crystal  symmetry  case  functional  result
HgS6Zn5  P3m1  -  LDA  directional harmonic mean hole mass ⟨1/mh*⟩⁻¹ 0.488 m_0
cubic perovskite BaRuO3  Pm-3m  at 4 GPa  GGA-PBE  density of electronic states g(E) within roughly 0.2 eV on either side of the Fermi level 0.636 states/eV per atom; spin polarisation near the Fermi level 1.24 %; maximum local spin moment 0.740 μ_B
BiS2Si2V  P4mm  -  GGA-PBE  magnetic moment 0.16 Bohr magnetons per atom
Hg6O7Si2  -  atomically thin sheet, εxx = +2.4%, other strain components zero, x ∥ shortest lattice vector  GGA-PBE  CBM depth below vacuum 3.71 eV